Calculated properties

Q: What does LAK on r2SCAN geometries give for an O atom (of a hydroxyl; neighbours Ga at 1.93 Å (which has 5 O), Zn at 2.02 Å (5 O), Zn at 2.14 Å (4 O); H at 0.983 Å; 0.98 Å from the defect) at interstitial H (charge +1; as a hydroxyl; nearest metals Zn at 2.3 Å, Ga at 2.6 Å, Ga at 2.6 Å, Zn at 2.6 Å and Zn at 2.7 Å) in a-GaZnO (Ga:Zn = 1:1) (remark: such values missed their lab check; a learned potential made the glass)?
A: The quadrupole coupling C_Q of ¹⁷O is -5.67 MHz and the field-gradient asymmetry η is 0.42.

Task: estimate the HISS result for the F_O defect in a-In-Ga-Zn-O with a cation ratio of In:Ga:Zn = 10:1:1 (site: O, original coordination: 4 In (2.15, 2.15, 2.21, 2.21 Å)) (remark: a learned potential made the glass; not checked against measurements; one site in one model).
Answer: Fermi level, counted upwards from the conduction band minimum, at which the ion takes two electrons and parts into a neutral O vacancy and a distant ion (charge +1) 0.49 eV

Task: estimate the DD-PBE0 on HSE06 geometries result for a H interstitial next to an Y substitutional on Hf in monoclinic hafnium dioxide (space group P2_1/c) (charge -1, spin 1/2, about C1 symmetry, nucleus: Y with 7 O at 2.15 to 2.35 Å and 1 H at 2.73 Å, part of the defect, 4.23 Å from the atom with the most spin) (remark: this charge is never the stable one).
Answer: net spin on the atom (in its Voronoi cell) 0.000 electrons

Q: What does PBEsol ΔSCF on r2SCAN+rVV10 geometries give for a Si atom (in ClH2Si; bonded to 2 H and Cl, and to 3 Ta of the surface) of the adsorbed product of the step SiH2Cl2 → SiH2Cl* + Cl* on pristine tantalum (110) substrate (areal coverage of 0.81 per square nanometer) (remark: its lab check passed, but had no case like this; the product may have lower forms)?
A: The core-level Si 2p3/2 binding energy (from the Fermi level, calibrated to one measured line) is 100.16 eV.

Task: estimate the r2SCAN+rVV10 result for a short-circuited SrNbO3/PbTiO3/SrNbO3 (001) capacitor with a tetragonal P4mm film and NbO2-terminated electrodes (17 cation planes thick, ending in PbO, cubic perovskite SrNbO3 strained to fit the film, started as one domain, polarity named as it started, planes counted from the interface that the polarization points away from) (remark: not checked against measurements; the film split into two opposed domains, so its polarization and field are only means; the relaxation didn't fully converge).
Answer: mean cation Bader charge in cation plane 13 1.42 e, mean cation Bader charge in cation plane 14 2.24 e, mean cation Bader charge in cation plane 15 1.42 e, mean cation Bader charge in cation plane 16 2.24 e and mean cation Bader charge in cation plane 17 1.41 e

Task: estimate the DFT-HSE06 result for the H interstitial near the SiO2/4H-SiC(11-20) interface (depth 6.8 Å in 4H-SiC (interface 1), coordination 1C+1Si for q = +1, 4Si for q = -1) (remark: one site in one model; this method missed its lab check).
Answer: isotropic H-1 hyperfine coupling of the atom with the most spin (charge state 0) 1062.4 MHz

Task: estimate the r2SCAN+rVV10 result for one CO2 molecule in amorphous GeSe2 (at one cell's bottleneck, centred 2.62 Å from the nearest atom of the undisturbed glass, closest contact O to Se 2.85 Å, at the transition state) (remark: a learned potential made the glass; the top is approximate, as no saddle converged).
Answer: harmonic wavenumber of the guest with the glass held still (highest mode) 2390 cm-1, harmonic wavenumber of the guest with the glass held still (2nd highest mode) 1350 cm-1, harmonic wavenumber of the guest with the glass held still (3rd highest mode) 620 cm-1, harmonic wavenumber of the guest with the glass held still (4th highest mode) 590 cm-1, harmonic wavenumber of the guest with the glass held still (5th highest mode) 200 cm-1 and harmonic wavenumber of the guest with the glass held still (6th highest mode) 110 cm-1

Task: estimate the r2SCAN+rVV10//rev-vdW-DF2 result for the reaction Al(CH3CH(CH2)CH3)2(Cp)* → Al(CH3CH(CH2)CH3)(Cp)* + CH3CH(CH2)CH3* on Al-terminated D023-ZrAl3(110) (remark: the same calculation in rev-vdW-DF2 missed its lab check).
Answer: activation barrier from the adsorbed reactant 0.04 eV and energy of the transition state relative to the gas-phase reactant -1.30 eV

Task: estimate the PBEsol ΔSCF on r2SCAN+rVV10 geometries result for an Al atom (bonded to 3 H and N, and to 3 Mo of the surface) of intact adsorbed AlH3(NMe3) on pristine molybdenum (110) substrate (areal coverage of 0.89 per square nanometer) (remark: its lab check passed, but had no case like this; its calibration, in a metal, may not carry over; at best metastable, as a reacted form is lower).
Answer: core-level Al 2p3/2 binding energy (from the Fermi level, calibrated to one measured line) 73.15 eV

Q: What does DFT-PBEsol give for the band of the rock of CH3 bonded to C (mixed with the rock of CH2 bonded to C and O; the highest in wavenumber of 3 such; 3 modes per cell) at the reacting site after the step O-H* + Hf(OEt)4 → O-Hf(OEt)3* + EtOH on α-cristobalite SiO2(101) surface with 4.9 single silanol groups per nm² (1.6 nm² per periodic cell) (remark: such values missed their lab check in r2SCAN+rVV10; the product may have lower forms)?
A: The harmonic wavenumber (intensity-weighted mean) is 1147 cm-1.

Q: What does r2SCAN+rVV10 give for the band of the bend of NH bonded to two Si (the highest in wavenumber of 4 such; one mode per cell) at the reacting site after the step N-H* + SiCl4 → N-SiCl3* + HCl on β-Si3N4(0001) with NH2 and NH coverages of 6.0 and 6.0 nm⁻² (1.5 nm² per periodic cell) (remark: not checked against measurements; the product may have lower forms)?
A: The infrared intensity (per cell, field normal to the surface) is 120 km/mol.

Task: estimate the DFT-PBEsol result for randomly distributed O interstitials in trimolybdenum silicide (space group Pm-3n) (3.1 for every 100 atomic sites of the perfect crystal) (remark: the interstitials may not be on their most stable site).
Answer: shortest distance from O to the nearest O 2.39 Å, shortest distance from O to the nearest Si 1.67 Å, shortest distance from O to the nearest Mo 2.00 Å, shortest distance from Si to the nearest Si 3.70 Å, shortest distance from Si to the nearest Mo 2.44 Å and shortest distance from Mo to the nearest Mo 2.30 Å

Q: What does DFT-PBEsol give for diffusion of interstitial As in rhombohedral lanthanum aluminum oxide (path: the lowest for long-range travel, charge +3) (remark: rough, as the host's stress is far from linear; an unconfirmed saddle; not checked against measurements)?
A: The migration volume (positive if pressure raises the barrier) is -0.4 Å³, the slope of the migration barrier with tensile biaxial strain in the (001) plane is 14 meV/%, the slope of the migration barrier with tensile strain under uniaxial stress along [100] (minimum over orientations) is -51 meV/% and the slope of the migration barrier with tensile strain under uniaxial stress along [100] (maximum over orientations) is 107 meV/%.

Task: estimate the ωB97M-V/C-PCM//B3LYP-D4 result for the aqueous cleavage of the V-O bond of VO(OH)2-OVO(OH)2 (a cluster model of V2O5) by HF2⁻ (3 further explicit waters, etchant at 1 mol/L, a path on which the metal first binds the new group) (remark: this method missed its lab check; the change with temperature is unreliable; the metal has fewer neighbors than in many solids, so may react far more easily than its film; the metal may hold too few waters; ωB97M-V's barriers on metals are below measured ones; forms with a further bridge, which can be much lower, were left out).
Answer: log10 of the Eyring rate per bond in s⁻¹ (80 °C, 1 mol/L of etchant) 6.7

Task: estimate the PBEsol on HSE06 geometries result for a Nb substitutional on Zr next to a Ga substitutional on Zr in monoclinic zirconium oxide (space group P2_1/c) (charge +1, spin 1/2, about C1 symmetry, nucleus: O with 3 Zr at 2.04 to 2.18 Å, 2.94 Å from the atom with the most spin) (remark: a lower, rearranged state exists).
Answer: isotropic ¹⁷O hyperfine coupling a -2.40 MHz, axial ¹⁷O hyperfine coupling b (A∥ = a + 2b) -6.71 MHz, quadrupole coupling eQVzz/h of ¹⁷O -0.99 MHz and net spin on the atom (in its Voronoi cell) 0.042 electrons

Task: estimate the RPBE//rev-vdW-DF2 result for HCO adsorbed on Ir(111) precovered with 2.5 Me-amd per nm² (1.61 nm² cell, Me-amd: N,N'-dimethylacetamidinate) (remark: the same calculation in rev-vdW-DF2 missed its lab check on clean surfaces).
Answer: formation energy (against CH4(g), H2O(g) and H2(g)) 1.83 eV